Within HSE06 on r2SCAN+rVV10 geometries, rock salt GaN with Zn on 12.5% of the cation sites and Sn on 12.5% of the cation sites (stress-free, one quasi-random Ga36Zn6Sn6N48 cell) (remark: the same calculation in r2SCAN+rVV10 missed its lab check) is found to have an E − Ewz of 793.8 meV per formula unit.